Simulation summary

Ba2 Sn1 Zn1 (space group #11) by r2SCAN+SOC (remark: doubtful: it includes the strain energy of another functional's geometry) => formation energy -0.54 eV/atom
Al5 Au1 Ir1 La1 (space group #44), neutral Au_Ir, relative to the pure elements, supercell of 32 atoms by PET-OMAD-S (machine-learned potential) => formation energy 0.96 eV
C1 N1 Ta1 Ti1 (space group #160) by DFT (PBEsol) => volume 10.2 Å³/atom
Rh1 Y6 Zn5 (010) (space group #65), t_film = 7.4 Å by hybrid DFT (HSE06) => density of states within about 0.2 eV of the Fermi level 0.666 states/eV per atom
MnFeSn4 (space group I422), Re substituting for Mn, 1 in 4 by DFT (PBEsol) => substitution energy 0.52 eV
La1 Sc1 Se4 Tl2 (space group #10), Hf_Sc, on 1 of 4 sublattice sites by hybrid DFT (HSE06) => substitution energy 1.85 eV
RuRh5Ni2 (space group I4/mmm) by DFT (PBEsol) => density of states within about 0.4 eV of the Fermi level 1.521 states/eV per atom, spin polarisation near the Fermi level -0.69 %, largest spin moment on one atom 0.645 μB
B2 O6 Pb1 Ra1 (space group #148), neutral Fᵢ, relative to the pure elements, supercell of 30 atoms by DFT (r2SCAN) => formation energy -0.63 eV
2H-CuAlO2 (space group P63/mmc), B substituting for Cu, 1 in 8 by optB88-vdW (remark: doubtful: it includes the strain energy of another functional's geometry) => substitution energy 1.99 eV
C1 Si4 Sn1 (100) (space group #44), t_film = 7.1 Å by PBEsol+D3 => density of states within about 0.2 eV of the Fermi level 0.290 states/eV per atom
La2 Rh1 Se1 (11-20) (space group #166), t_film = 6.2 Å by hybrid DFT (HSE06) (remark: doubtful: it includes the strain energy of another functional's geometry) => surface energy 1.02 J/m2
As1 Sc5 Se4 (space group #71) by DFT (r2SCAN) => density of states within about 0.4 eV of the Fermi level 0.553 states/eV per atom